Calculated properties

1. Sr₂Ir [C2/m]: DFT-r2SCAN interband ε2 at 3 eV 9.4, interband ε2 at 5 eV 4.3
2. RbNi(CO3)2 [C2/c]: r²SCAN+U volume per atom 12.6 Å3/atom
3. La₃Au₃Sb₄ [I-43d]: r²SCAN+rVV10 magnitude of CQ(Sb) 330 MHz, max. NQR freq. (Sb) 99.1 MHz
4. MgAu2Al [P4/mmm]: DFT-r2SCAN real part of the dielectric function at 633 nm -34, absorptive part ε2 of the complex permittivity for 633 nm light 22
5. TaNb₂Si₆ [C222]: DFT-r2SCAN DOS at the Fermi level (SOC included) 0.33 per eV per atom, E_coh (SOC) 5.86 eV per atom
6. ZrPd₅ [Cmmm]: DFT-r2SCAN shear modulus 71.0 GPa, Young's modulus (Y) 188 GPa, Poisson's coefficient ν 0.33, ρ 11 g/cm^3, bulk modulus (K) 180 GPa, universal anisotropy factor AU 0.50
7. K2GeSe2S [P-1]: r²SCAN+rVV10 volume per atom 29.8 Å3/atom
8. PdInBi [F-43m]: DFT-r2SCAN DOS at the Fermi level (SOC included) 0.40 per eV per atom
9. V₃Pd₇ [C2/m]: DFT-r2SCAN nearest-neighbour V–Pd distance 2.69 Å
10. ZnIn₂CrO₆ [P1]: r²SCAN+U magnetic moment on the chromium atom 1.70 μ_B
11. CdInNpBr6 [P-31c]: r²SCAN+U formation energy per atom -1.36 eV per atom
12. SrLaAgSeS₂ [Cmcm]: r²SCAN+rVV10 nearest-neighbour Ag–S distance 2.51 Å, nearest-neighbour Ag–Se distance 2.64 Å, nearest-neighbour La–S distance 2.91 Å, nearest-neighbour Sr–Se distance 3.07 Å
13. MgMnTiS₄ [Imma]: DFT-r2SCAN computed band gap of the insulating spin channel 1.22 eV
14. Sr₃In₃Sn [C2/m]: DFT-r2SCAN NN In–In separation 2.98 Å, nearest-neighbour In–Sn distance 2.99 Å, nearest-neighbour Sr–In distance 3.48 Å
15. Nb₂IrSi₂ [C2/m]: DFT-r2SCAN Nb 4d orbital occupancy per atom 4.3, Nb 4d-band center vs. EF (occupied states) -2.69 eV, Ir 5d orbital occupancy per atom 8.1, Ir 5d-band center vs. EF (occupied states) -4.01 eV, Si 3p orbital occupancy per atom 2.8, Si 3p-band center vs. EF (occupied states) -4.54 eV
16. KTlAgBr6 [C2]: DFT-HSE06 computed electronic band gap 1.15 eV
17. CoNi6Cu2 [P-6m2]: DFT-r2SCAN main component Vzz of the EFG tensor at Co 2.74 ×10²¹ V/m², quadrupole asymmetry parameter for cobalt 0.00, magnitude of CQ(Co) 27.8 MHz, max. NQR freq. (Co) 5.97 MHz, main component Vzz of the EFG tensor at Cu -0.35 ×10²¹ V/m², quadrupole asymmetry parameter for copper 0.00
18. MgZrAu6 [C2/m]: DFT-r2SCAN resistivity–mean free path product along the worst axis 23.7 ×10⁻¹⁶ Ω m²
19. Ti₂SnTaO₈ [Cmmm]: DFT-HSE06 computed electronic band gap 1.18 eV
20. La₃CSb [P6₃/mmc]: r²SCAN+rVV10 magnetic moment per atom 0.18 μ_B/atom
21. Ti3TaN4 [Pm-3m]: DFT-r2SCAN mean atoms-in-molecules (AIM) charge on Ti 1.78 e, mean atoms-in-molecules (AIM) charge on Ta 2.17 e, mean atoms-in-molecules (AIM) charge on N -1.88 e
22. Pd4Cu5Al [P-1]: DFT-r2SCAN 4d-projected local density of states at the Fermi level per eV per palladium atom 0.17, 3d-projected local density of states at the Fermi level per eV per copper atom 0.11, 3p-projected local density of states at the Fermi level per eV per aluminum atom 0.34
23. SrNb(BO₃)₂ [P-1]: DFT-HSE06 size of the largest magnetic moment inside any niobium atomic sphere 0.49 μ_B
24. KZnGaBr₄ [P2₁/m]: r²SCAN + spin-orbit coupling valence-band spin-splitting energy 0.00 meV, linear spin-splitting coefficient for holes 0.00 eV Å, spin-splitting energy ΔE (CB) 0.00 meV, conduction-band spin-splitting coefficient α 0.00 eV Å